Within rev-vdW-DF2, the elementary step Mo(CO)3* + * → Mo(CO)2* + CO* on Mo(110) is found to have a stretched Mo-C bond length in the TS geometry (bond breaking) of 2.82 angstrom, an imaginary frequency of the transition state (magnitude, rigid slab) of 103 cm-1, a net Bader charge on the adsorbate in the activated complex of -2.39 e and a zero-point vibrational energy correction to the forward reaction barrier of -0.01 eV.